DFT results

wurtzite GaN (P63mc), vacancy of Ga next to a vacancy of N, charge -1, spin 1/2, about C1 symmetry, nucleus: Ga with 4 N at 1.95 Å, 3.49 Å from the atom with the most spin by HSE06 (remark: the isotropic part lacks core polarization) -> ⁶⁹Ga principal hyperfine coupling constant (smallest in magnitude) -6.48 MHz, ⁶⁹Ga A-tensor eigenvalue of intermediate magnitude -7.73 MHz, gallium-69 hyperfine parameter along the principal axis of strongest coupling -8.07 MHz